1. GST124, sheet, ε<sub>yy</sub> = +1%, other strain components zero, y in-plane and ⊥ shortest lattice vector: LDA (VWN) calculated smallest valence-to-conduction band gap at the same k-point 0.485 eV